Crystal  Space group  Functional  Formation energy from the elements [eV per atom]
triclinic Ti7Mn5O16  P-1  r2SCAN+U  -2.8
orthorhombic Ga2Na  Imma  r2SCAN meta-GGA  -0.2
rhombohedral Ta3Hf4N8  R-3m  r2SCAN meta-GGA  -1.5
rhombohedral Gd4C2NF  R-3m  r2SCAN meta-GGA  -1.4